| compound | case | functional | remark | result |
|---|---|---|---|---|
| bare Ru(0001) surface | reaction CoCp(CO)2 → C7H4CoO2* + H* (by C-H scission; CoCp(CO)2 = dicarbonyl(cyclopentadienyl)cobalt) at a full inhibitor layer of (dimethylamino)trimethylsilane (bound by SiMe3(NMe2) → SiC5H14N* + ½ H2; 1.9 per nm²), cell footprint 1.57 nm² | optB88-vdW//r2SCAN+rVV10 | not checked against measurements; the inhibitors move aside, over an unknown barrier; the top may be a constrained point on the way into the layer | ΔETS (vs. separated reactants) 0.46 eV; inhibitor-induced shift in transition-state energy (inhibited minus uninhibited surface, each at its best site) 2.88 eV |
| (-111)-oriented monoclinic HfO2 after surface hydroxylation (2.3 × 10¹⁴ terminal and 2.3 × 10¹⁴ bridging OH groups/cm²) | surface Hf atom (bonded to 6 O, and to N of the adsorbate; 1.5 Å below the adsorbate-free surface's top heavy atom) beside intact adsorbed SiMe3(NHSiMe3), 0.76 nm⁻² coverage | HSE06 ΔSCF on r2SCAN+rVV10 geometries | its lab check passed, but had no case like this; its calibration, in a metal, may not carry over; less sure for a transition metal in a compound | Hf 4f7/2 BE (vs. E_vac of the adsorbate-free surface, one-point calibration to experiment) 21.46 eV |